Simulation summary

According to DFT-r2SCAN, a niobium-for-yttrium substitution (Nb(Y)) in bixbyite yttrium oxide (site 8a, first coordination shell 6 × O, average site–O distance 2.28 Å) (remark: may be far off, from a poor partition) has a Q_Bader(Nb), q = +2 of 2.88 e, a Q_Bader(Nb), q = +1 of 2.48 e, a Q_Bader(Nb), q = 0 of 2.03 e and a Q_Bader(Nb), q = -1 of 1.55 e.

At the DFT-r2SCAN level, a niobium-for-zirconium substitution (Nb(Zr)) in rhombohedral PZT 50/50 (Pb2ZrTiO6) [R3m] shows a Q_Bader(Nb), q = +1 of 2.82 e, a Q_Bader(Nb), q = 0 of 2.69 e and a Q_Bader(Nb), q = -1 of 2.58 e.

According to r2SCAN+rVV10, a niobium-for-germanium substitution (Nb(Ge)) in rhombohedral germanium telluride has a Q_Bader(Nb), q = +2 of 1.30 e, a Q_Bader(Nb), q = +1 of 1.18 e and a Q_Bader(Nb), q = 0 of 1.02 e.

At the DFT-r2SCAN level, a niobium-for-zinc substitution (Nb(Zn)) in zinc oxide (ZnO) shows a Q_Bader(Nb), q = +3 of 2.72 e.

At the DFT-r2SCAN level, a niobium-for-tin substitution (Nb(Sn)) in rutile tin dioxide shows a Q_Bader(Nb), q = +1 of 2.95 e.